* anatase (titanium(IV) oxide), Zn on the Ti site (Zn(Ti)), net magnetization 2 μB (q = +2), 1 μB (q = +1): HISS (remark: the same atoms are lower as another defect; from an extrapolated curve; such barriers missed their lab check, and real ones can be far lower) Marcus capture barrier (electron capture at charge +2) 0.49 eV
* cubic ruthenium monoaluminide [Pm-3m], random distribution of Ni on the Ru sublattice, concentration 6% on the ruthenium sublattice, 2.8 per 100 sites overall: PBEsol typical distance from Ni to the nearest Ni 4.64 Å, typical distance from Ni to the nearest Ru 2.93 Å, typical distance from Ni to the nearest Al 2.57 Å, typical distance from Ru to the nearest Ru 2.97 Å, typical distance from Ru to the nearest Al 2.57 Å, typical distance from Al to the nearest Al 2.96 Å